{"compound": "orthorhombic Ba3Al2N4 (barium aluminum nitride)", "space_group": "Pnna, orthorhombic", "method": "r2SCAN", "minimum site-exchange energy of two unlike atoms [eV]": 4.52}
{"compound": "tetragonal ordered Hg0.25Zn0.75Te", "space_group": "I-42m, tetragonal", "system": "elements: metals", "method": "r2SCAN", "minimum site-exchange energy of two unlike atoms [eV]": 0.03}
{"compound": "Ti2Co21B6", "space_group": "Fm-3m", "method": "r2SCAN", "minimum site-exchange energy of two unlike atoms [eV]": 0.48}
{"compound": "Cu2MgSiSe4", "space_group": "Pmn21", "method": "HSE06", "minimum site-exchange energy of two unlike atoms [eV]": 0.29}
{"compound": "tetragonal CaAg6Si2 (calcium silver silicide)", "space_group": "P4/mmm, tetragonal", "method": "r2SCAN", "minimum site-exchange energy of two unlike atoms [eV]": 0.94}
{"compound": "Zr5Sn3", "space_group": "P63/mcm", "method": "r2SCAN", "minimum site-exchange energy of two unlike atoms [eV]": 3.71}
{"compound": "Ca3Ni4Sn4", "space_group": "I-43m", "method": "r2SCAN", "minimum site-exchange energy of two unlike atoms [eV]": 1.66}
{"compound": "orthorhombic Y-Mn-Al compound YMnAl", "space_group": "Imma, orthorhombic", "method": "r2SCAN", "minimum site-exchange energy of two unlike atoms [eV]": 0.12}